DFT results

Within DFT-r2SCAN, nickel incorporated on the cobalt sublattice (Ni_Co) in Pt2Co2SiGe in No. 99 (6.25% Ni) is found to have a N(E) within ~0.4 eV of EF of 0.503 states/eV per atom, a spin polarization near the Fermi level of -50.32 %, a net spin magnetisation per cell of 11.89 μB and a highest spin moment of any atom of 1.399 μB. Within DFT-PBEsol, Zr substituting for Gd (3-fold site) in Gd3CI3 in P21/m (1 in 12) (remark: doubtful) is found to have a N(E) within ~0.4 eV of EF of 1.048 states/eV per atom. Cadmium incorporated on the titanium sublattice (Cd_Ti) (site 1 of 2) in γ-Ti3O5 in No. 15 (1 in 12) was studied in BEEF-vdW, where its N(E) within ~0.4 eV of EF equals 0.668 states/eV per atom. Within r²SCAN-L, a neutral Al vacancy (site 2 of 4) in Sr3CaAl8 in Cm (36-atom cell) is found to have a N(E) within ~0.4 eV of EF of 0.495 states/eV per atom. Within DFT-HSE06, a neutral Ca vacancy (site 1 of 3) in Sr3Ca5 in R-3m (32-atom cell) is found to have a N(E) within ~0.4 eV of EF of 0.949 states/eV per atom. Within r²SCAN+rVV10, cobalt incorporated on the nickel sublattice (Co_Ni) in MgTiNi4 in No. 216 (1 in 16) is found to have a N(E) within ~0.4 eV of EF of 0.807 states/eV per atom. Sc4NiCu2Ga in No. 166 was studied in r²SCAN+rVV10, where its N(E) within ~0.4 eV of EF equals 0.640 states/eV per atom. Within DFT-PBEsol, Cl substituting for B in Sc2Rh4Pt2B in I4/mmm (1 in 4) is found to have a N(E) within ~0.4 eV of EF of 0.596 states/eV per atom. Within DFT-PBEsol, Ti3Ta3V2C4 in No. 156 is found to have a N(E) within ~0.4 eV of EF of 0.709 states/eV per atom, a spin polarization near the Fermi level of 11.45 % and a highest spin moment of any atom of 1.298 μB. Within DFT-r2SCAN, As substituting for P (site 2 of 7) in TaNbMo5P7 in P3m1 (1 in 21) is found to have a N(E) within ~0.4 eV of EF of 0.419 states/eV per atom. Within SOGGA11, As substituting for P (site 1 of 3) in W2P3 in C2/m (1 in 18) is found to have a N(E) within ~0.4 eV of EF of 0.352 states/eV per atom. RbIn4 in No. 139 was studied in r²SCAN+SOC, where its N(E) within ~0.4 eV of EF equals 0.334 states/eV per atom. Within r²SCAN+rVV10, silver incorporated on the iridium sublattice (Ag_Ir) (4-fold site) in La2Ir3CuP4 in No. 21 (1 in 9) is found to have a N(E) within ~0.4 eV of EF of 0.334 states/eV per atom. Neutral antisite hafnium on the zirconium sublattice (Hf_Zr) in Hf2ZrS4Te2 in No. 156 (36-atom cell) was studied in HISS, where its N(E) within ~0.4 eV of EF equals 0.107 states/eV per atom. Within HISS, sulfur incorporated on the carbon sublattice (S_C) in Si5C in No. 115 (1 in 8) is found to have a N(E) within ~0.4 eV of EF of 0.100 states/eV per atom. Within DFT-PBEsol, PuGa6 in No. 125 (remark: not the ground state) is found to have a N(E) within ~0.4 eV of EF of 1.172 states/eV per atom, a spin polarization near the Fermi level of 74.70 % and a highest spin moment of any atom of 4.996 μB.